Calculated properties

A neutral Sb-on-Sn antisite defect in MnSn2SbO8 (Cmmm) (24-atom supercell, referenced to the pure elements) was studied in HSE06 (remark: doubtful: it includes the strain energy of another functional's geometry), where its energy of formation equals 1.13 eV.

The neutral vanadium vacancy in Ta4VN5 (P-6m2) (40-atom supercell, referenced to the pure elements) was studied in BEEF-vdW (remark: doubtful: it includes the strain energy of another functional's geometry), where its energy of formation equals 3.58 eV.

The (11-20) facet of YNiAl4Ge2 (R-3m) (8.1 Å thick film) was studied in PBEsol, where its electronic density of states near the Fermi level (within about 0.2 eV) equals 0.440 states/eV per atom.

Within HSEsol, the (001) surface of Sr2Rh3Sb4 (Fmmm) (13.3 Å film) is found to have an electronic density of states near the Fermi level (within about 0.2 eV) of 0.479 states/eV per atom.

The (100) facet of Cs2N3Br (P4/mbm) (12.5 Å thick film) was studied in WC, where its electron affinity equals 1.17 eV.

ScNbAs (P4/nmm) was studied in r²SCAN+rVV10, where its electronic density of states near the Fermi level (within about 0.4 eV) equals 0.589 states/eV per atom.

Within r2SCAN, TaPtGe (P21/m) is found to have a bulk modulus K of 195 GPa.

Within HSE06, Fe4Si5Ge3 (C2) is found to have an E_f of 0.26 eV/atom.

Within vdW-DF2, the (100) facet of Sc2InN3 (P4/nmm) (9.6 Å thick film) is found to have an electron affinity of 3.64 eV.

The (110) surface of In2GaAs3 (C2221) (17.0 Å film) was studied in HSEsol, where its calculated band-gap energy equals 1.27 eV.

Zr3RuRh2 (P-3m1) was studied in PBEsol, where its electronic density of states near the Fermi level (within about 0.2 eV) equals 0.868 states/eV per atom.

BaBiBO4 (C2/m) was studied in PBEsol, where its Debye temperature derived from elastic moduli equals 269.9 K.